Simulation summary

PBEsol gives LiCdAs (F-43m, no. 216) (constrained to the LiZnAs lattice) an average nearest-neighbour interatomic distance of 2.550 Å and a ⟨dNN⟩ (Cd site, 4-fold coordination) of 2.550 Å.

PBEsol gives chromium monoboride (I41/amd, no. 141) (constrained to the WB lattice) an average nearest-neighbour interatomic distance of 2.083 Å and a ⟨dNN⟩ (Cr site, 7-fold coordination) of 2.335 Å.

PBEsol gives InZnSb (P4/nmm, no. 129) (constrained to the NaZnSb lattice) an average nearest-neighbour interatomic distance of 2.883 Å and a ⟨dNN⟩ (In site, 9-fold coordination) of 3.302 Å.

PBEsol predicts that potassium hexafluoroaurate(V) (R-3m, no. 166) (constrained to the KAsF6 lattice) (remark: doubtful) has an average nearest-neighbour interatomic distance of 2.023 Å and a ⟨dNN⟩ (Au site, 6-fold coordination) of 1.914 Å.

PBEsol predicts that NbNi3 (I4/mmm, no. 139) (constrained to the NbGa3 lattice) has an average nearest-neighbour interatomic distance of 2.667 Å and a ⟨dNN⟩ (Ni site, 12-fold coordination) of 2.805 Å.

PBEsol gives RhAgCu2 (P4/mmm, no. 123) (constrained to the NiAgCu2 lattice) an average nearest-neighbour interatomic distance of 2.584 Å and a ⟨dNN⟩ (Rh site, 12-fold coordination) of 2.598 Å.

PBEsol predicts that AlZrC2 (R-3m) (on the lattice of HfZrC2) has an average nearest-neighbour interatomic distance of 2.307 Å and a ⟨dNN⟩ (Al site, 6-fold coordination) of 2.294 Å.

PBEsol gives W3Ta (P42/mmc) (on the lattice of W3Mo) an average nearest-neighbour interatomic distance of 2.582 Å and a ⟨dNN⟩ (Ta site, 14-fold coordination) of 2.922 Å.

PBEsol gives ScInN2 (P4/mmm, no. 123) (sheared by +2.4% between the [001] and [110] axes) an average nearest-neighbour interatomic distance of 2.272 Å, a d_min(In–first shell) of 2.272 Å and a distance from In to its farthest first-shell neighbor of 2.300 Å.

PBEsol predicts that diindium trisulfide (Cc, no. 9) has an average nearest-neighbour interatomic distance of 2.457 Å, a length of lattice vector a of 11.96 Å, a length of lattice vector b of 6.936 Å, a unit-cell parameter c of 7.344 Å, an angle β between the conventional lattice vectors a and c of 123.5 ° and a ⟨dNN⟩ (In site, 4-fold coordination) of 2.514 Å.

PBEsol gives fluorite cadmium difluoride (+1.6% biaxial strain in (001), no Poisson relaxation) an average nearest-neighbour interatomic distance of 2.360 Å, a d_min(Cd–first shell) of 2.360 Å and a distance from Cd to its farthest first-shell neighbor of 2.360 Å.

PBEsol gives SrAl2Ge2 (P-3m1, no. 164) (constrained to the SrAl2Si2 lattice) an average nearest-neighbour interatomic distance of 2.649 Å and a ⟨dNN⟩ (Ge site, 4-fold coordination) of 2.553 Å.

r2SCAN predicts that HfSiC2 (R3m, no. 160) (+2.4% biaxial strain in (0001), no Poisson relaxation) has an average nearest-neighbour interatomic distance of 1.990 Å, a d_min(Hf–first shell) of 2.124 Å and a distance from Hf to its farthest first-shell neighbor of 2.222 Å.

PBEsol gives LaCu2 (P6/mmm) (+2.4% uniaxial strain along [0001], other dimensions held) an average nearest-neighbour interatomic distance of 2.687 Å, a d_min(Cu–first shell) of 2.467 Å and a distance from Cu to its farthest first-shell neighbor of 2.467 Å.

PBEsol predicts that Ta2Co (I4/mcm, no. 140) (constrained to the Ta2Si lattice) has an average nearest-neighbour interatomic distance of 2.589 Å and a ⟨dNN⟩ (Co site, 10-fold coordination) of 2.603 Å.

r2SCAN gives hexagonal close-packed elemental thallium an average nearest-neighbour interatomic distance of 3.427 Å, a length of lattice vector a of 3.571 Å, a unit-cell parameter c of 5.476 Å and a ⟨dNN⟩ (Tl site, 12-fold coordination) of 3.499 Å. When it is measured, a = 3.46, c = 5.52 Å (hcp, 298 K).